Q: What does DD-r²SCAN give for Te on O's site in monoclinic HfO2 in P21/c (on the O site with 4 Hf neighbours at a mean 2.20 Å, net spin 1 μB at charge +5 and 0 μB at charge +4, in a metastable form at charge +5) (remark: it has rearranged away from the named sites; one charge is never the lowest (negative U); an unsure charge correction; the host also self-traps holes; such barriers missed their lab check, and real ones can be far lower)?
A: The classical barrier to hole trapping by the defect in charge state +4, from configuration-coordinate curves is 0.01 eV and the Marcus barrier for hole capture in charge state +4 is 0.00 eV.